Compound  Space group  System  Method  Result
Ba₄N₄Ti  P1̄, #2  -  DFT-HSE06  calculated min. direct gap 1.68 eV; calculated band gap in the presence of spin-orbit coupling 1.65 eV
BTe₄Y₅  I4/m, #87  -  r2SCAN+rVV10  shear modulus μ 39 GPa; E 97 GPa
Ca₂Pd₃  Immm, #71  -  DFT-r2SCAN  formation energy -0.7 eV/atom
Rh₃Sb₂  P6̄m2, #187  -  DFT-r2SCAN  theoretical density 9.51 g/cc; energy relative to the most stable decomposition products 49 meV atom⁻¹; cohesive energy 4.68 eV/atom; electronic DOS g(EF) 0.40 per eV per atom
AgCu₈  I4/mmm, #139  (211)-oriented surface  DFT-r2SCAN  E_surf 1.6 J/m2
AgFe₈Ga₇O₄₈Te₈  P312, #149  -  DFT-HSE06  average volume per atom 11 Å^3/atom
Ga2GeSe  I-42d  -  the study of doping limits (r2SCAN+rVV10, against HSE06's band edges)  n-type doping limit (E_CBM − EF) 0.22 eV; E_pin(p-type) − E_VBM 0.13 eV; lower of the n-type and p-type doping limits 0.13 eV
BaMgO₅Tb₂  Immm, #71  ion: H, by: interstitial, directions: 1  a search for hops corrected in HSE06 (with a learned potential, which alone relaxed some or all structures)  lowest barrier to long-range interstitial H migration with the HSE06 hybrid functional 0.476 eV